Computed values

Q: What does r2SCAN shifted to the HSE06 gap give for O8ReY3 in P21/c, #14?
A: The refractive index (589 nm, 5° from c) is 2.42, the refractive index at 589 nm nearly parallel to a* is 2.46 and the refractive index nb at 589 nm is 2.47.